DFT results

With DFT-PBEsol, we obtain for CsMgSb (space group P4/nmm, #129) (remark: without LO-TO splitting) a highest zone-center phonon frequency of 253 cm-1.